Compound & Symmetry & System & Functional & Remark & Result \\
\hline
SiClF3(ads) → SiClF2(ads) + F(ads) on Si-terminated TaSi2(10-12) & - & - & rev-vdW-DF2 & the saddle is mainly another motion than the bond's breaking & stretched Si-F bond length in the TS geometry (bond breaking) 1.74 Å; magnitude of the imaginary vibrational wavenumber at the saddle point, slab kept rigid 47 cm^-1; transition-state net Bader charge of the adsorbate -0.47 e; ZPE correction to Ea,fwd -0.04 eV \\
planar-constrained hexagonal h-ZnO with 33.3% of the cations replaced by Mg & - & Zn32Mg16O48 SQS supercell, one configuration, coherent with wurtzite (0001) at -3% biaxial strain & DFT-LDA & not checked against measurements & unit-cell edge length a 3.108 Å; lattice parameter c 5.466 Å \\
reaction Rh(acac)3(g) + 57/2 O3(g) → Rh(s) + 9 CO2(g) + 6 CO(g) + 57/2 O2(g) + 21/2 H2O(g) & - & acac: acetylacetonate & rev-vdW-DF2 & this method missed its lab check, putting depositions too far uphill & reaction energy (electronic) -88.89 eV; ΔrG at 200 °C, pi = 1 bar for every gas -106.45 eV; ΔrG at 300 °C, pi = 1 bar for every gas -110.08 eV; ΔrG at 400 °C, pi = 1 bar for every gas -113.64 eV \\
otherwise H-covered 4H-SiC(0001) & - & reaction C2H4(g) → C2H4* (addition to dangling bonds; one C atom bonds to the bare site) at a bare Si atom, a neighbouring Si bears H, 0.98 nm² cell & rev-vdW-DF2//r²SCAN+rVV10 & not checked against measurements & pre-reaction adsorption energy, negative when bound -0.20 eV; E(product) − E(separated reactants) -0.83 eV \\
Mo & Im-3m & r2SCAN structure & LAK & - & ρλ at constant λ 6.47 ×10⁻¹⁶ Ω m² \\
clean W(110) surface & - & dicarbonyl(methylcyclopentadienyl)(nitrosyl)molybdenum adsorbed on a full inhibitor layer of (dimethylamino)trimethylsilane (bound by SiMe3(NMe2) → SiC5H14N* + ½ H2; 2.0 per nm²), less one molecule per cell,, 1.48 nm² surface unit cell, gas-phase pressure of 10 Pa & transition-state theory on optB88-vdW//r²SCAN+rVV10 & not checked against measurements; with estimated vibrations & log10 of the equilibrium fractional coverage by the intact molecule at 250 °C, ignoring reactions 0.0 \\
hydroxylated wurtzite ZnO(0001), with 5.6 bridging OH per nm² & - & O atom (in C2H5O3Zn; bonded to O and C) of the adsorbed product of the step O-ZnEt* + O3 → O-Zn(CH2CH2-OOOH)* (earlier: ZnEt2 binds at O-H and loses Et as C2H6), coverage 0.92 per nm² & HSE06 ΔSCF on r²SCAN+rVV10 geometries & not checked against measurements; the slab has an unscreened polarization field; the product may have lower forms; less sure, as electrons probably drifted into a level that the hole pulls down & O 1s core-level shift (CLS) from O bonded to O in the free O3 molecule -4.52 eV \\
β-Ni3Sb & Fm-3m, no. 225 & DFT-r2SCAN optimised crystal structure & r²SCAN + spin-orbit coupling + Boltzmann transport with a constant mean free path & not checked against measurements; the lattice has imaginary phonons at 295 K in one or more functionals & Δρ⊥/ρ0 (orbital, averaged over three axes, Bλ = 100 T·nm) 0.39 %; Δρ⊥/ρ0 (orbital, averaged over three axes, Bλ = 1000 T·nm) 12 %; longitudinal orbital MR ratio [ρ(B) − ρ(0)]/ρ(0) at Bℓ = 100 T nm, three-axis mean 0.28 %; longitudinal orbital MR ratio [ρ(B) − ρ(0)]/ρ(0) at Bℓ = 1000 T nm, three-axis mean 8.3 % \\
bare NiAl (110) substrate & - & C atom (bonded to N and 3 C) of intact adsorbed tBuNH2, surface coverage 1.08 nm⁻² & r²SCAN+rVV10 & - & interatomic distance between bonded C and N atoms 1.51 Å; shortest C–C bond length 1.52 Å; longest C–C bond 1.53 Å; z − z(top heavy atom of the adsorbate-free surface) 3.5 Å \\
cubic diamond (C) & - & Cl_C, ground-state structure at each charge state q & r2SCAN meta-GGA & - & defect relaxation volume in charge state -1 at EF = E_VBM 12.7 Å3; relaxation volume of the defect with charge -1, electron chemical potential at the CBM 11.8 Å3; minimum dE_f/dε over defect orientations for biaxial tensile strain in the (001) plane, q = -1, EF at the VBM -791 meV/%; biaxial strain coefficient of the defect formation energy ((001) plane, tensile positive), highest value over all orientations, charge state -1, Fermi energy at the valence-band edge -558 meV/%; strain derivative of the defect formation energy for uniaxial stress along [110] (tensile strain positive), charge state -1, EF at the VBM, minimum over defect orientations -595 meV/%; max ∂E_form/∂ε for [110] uniaxial stress, tension positive, maximum taken over orientations, charge state q = -1, εF = VBM -186 meV/% \\
bare CoO(100) & - & reaction Co* + 2 Hhfac(g) → Co vacancy holding 2 H + Co(hfac)2(g) at a top Co atom (originally bonded to 5 O), 1.42 nm² cell & HSE06-D3(BJ)//r²SCAN+rVV10 & r2SCAN+rVV10 missed its lab check on which materials etch; a structure isn't fully relaxed; another spin state is close in energy & overall reaction energy, normalised to the number of atoms removed -0.41 eV \\
single Rh adatom on bare C54-TiSi2(001) & - & - & r²SCAN+rVV10 & this method missed its lab check on metal adatoms; probably depends on the cell's size; the thin slab distorts; the surface is metastable, as it has a lower form; one such structure, met by chance & atomic adsorption energy with respect to the isolated atom, once incorporated into or reconstructing the surface -7.738 eV \\
beta-Si3N4 & P63/m, no. 176 & Ir_Si, overall spin moment 1 μB when the defect charge is -2, 0 μB when it is -3, metastable arrangement when it is -2 & HSE06 hybrid DFT & the spin is unsure; one vibration describes it poorly; such barriers missed their lab check, and real ones can be far lower & Eb,n (classical, CC diagram, q = -2 before capture) 0.20 eV; Marcus electron-capture barrier, q = -2 0.02 eV; Marcus barrier for hole capture in charge state -3 1.74 eV \\
bare Si(100), with buckled dimers (p(2×2)) & - & C atom (bonded to 3 H and Si; one of 3 alike) of intact adsorbed SiMe3F, coverage 0.85 per nm² & PBEsol ΔSCF on r²SCAN+rVV10 geometries & not checked against measurements; at best metastable, as a reacted form is lower & core-level C 1s binding-energy shift (relative to C bonded to 3 H and Si in gaseous SiMe3F) -0.30 eV \\
isolated neutral Mo–Sn diatomic system & - & most stable electronic state found within the spin-unrestricted approach & scalar-relativistic r²SCAN & - & number of excess majority-spin electrons at a distance of 0.35 Å 4; number of excess majority-spin electrons at a distance of 0.4 Å 4; number of excess majority-spin electrons at a distance of 0.45 Å 4; number of excess majority-spin electrons at a distance of 0.5 Å 6; number of excess majority-spin electrons at a distance of 0.6 Å 0.00; number of excess majority-spin electrons at a distance of 0.7 Å 0.00 \\
gaseous GaMe3(PMe3) & - & name: trimethyl(trimethylphosphine)gallium & PBE0-D3(BJ)//ωB97X-D3(BJ) & not checked against measurements & VIE 8.31 eV; first adiabatic ionization energy 7.33 eV \\
CF2 adsorbed on bare monoclinic HfO2(001) & - & coverage 0.95 per nm², reacted: split into CF (on Hf and O) and F (on Hf), 1 C-F bond opened & r²SCAN+rVV10 & not checked against measurements; the surface is metastable, as it has a lower form & reactive adsorption energy relative to the gas-phase molecule (negative = exothermic) -4.53 eV \\
gas-phase dissociation HfCp(OH)2 → HfCp(OH) + OH & - & - & PBE0-D3(BJ)//ωB97X-D3(BJ) & not checked against measurements & energy required to break the bond at T = 0 K 5.45 eV \\
the reaction MoBr* → Mo* + Br* on Mo/N-terminated β-Mo2N(001) & - & - & r²SCAN+rVV10//rev-vdW-DF2 & the same calculation in rev-vdW-DF2 missed its lab check & activation barrier relative to the adsorbed reactant 0.35 eV \\
unmodified β-Ga2O3(010) surface & - & ligand transfer O* + COCl2 → O-COCl* + Cl*, which hands Cl to a top Ga atom (originally bonded to 3 O), in-plane supercell area: 1.37 nm2 & transition-state theory on ωB97M-V//r²SCAN+rVV10 & not checked against measurements; the surface is metastable, as it has a lower form & log10 of the kinetic constant in s⁻¹ for the adsorbed molecule passing over the barrier at 150 °C 7.7; log10 of the kinetic constant in s⁻¹ for the adsorbed molecule passing over the barrier at 250 °C 8.5; log10 of the kinetic constant in s⁻¹ for the adsorbed molecule passing over the barrier at 350 °C 9.1 \\
Cl-atom loss on electron ionization of gaseous AlCl3 (products: AlCl2⁺ + Cl + 2 e⁻) & - & - & r²SCAN-D4//ωB97X-D3(BJ) & not checked against measurements & 0 K thermochemical limit for the reaction 12.82 eV \\
amorphous In-Ga-Zn-O (In:Ga:Zn = 1:2:1) & - & O atom (bonded to 2 In and 2 Zn; 3.65 Å from the defect) at an O vacancy (charge +2; the missing O was bonded to 1 In, 1 Ga and 1 Zn; nearest metals Zn at 2.1 Å, Ga at 2.7 Å, In at 2.9 Å, Zn at 3.4 Å and Ga at 3.5 Å) & r2SCAN meta-GGA & such values missed their lab check; a learned potential made the glass; includes a lasting rearrangement of the glass & oxygen-17 quadrupolar coupling C_Q 1.38 MHz; asymmetry ηQ of the quadrupole coupling tensor 0.70 \\
CaPd2Ge2 & I4/mmm & r2SCAN structure & r²SCAN + spin-orbit coupling & - & ρλ along the a axis at constant λ 11.0 ×10⁻¹⁶ Ω m²; ρ₀λ product along c (constant mean free path approximation) 11.8 ×10⁻¹⁶ Ω m²; resistivity-mean free path product ρλ in the constant-λ approximation (from the orientationally averaged conductivity) 11.2 ×10⁻¹⁶ Ω m² \\
Nb2B3 & Cmcm, no. 63 & monocrystalline with (111) top facet, current flow in the plane of that facet and normal to [10-1], zero surface specularity & r²SCAN + a Boltzmann size-effect model & not checked against measurements; its bulk resistivity comes from a calculation that missed its lab check & ρ(295 K) of a square wire, w = h = 5 nm 46.6 μΩ cm; ρ(295 K) of a square wire, w = h = 10 nm 31.3 μΩ cm; ρ(295 K) of a square wire, w = h = 20 nm 23.6 μΩ cm \\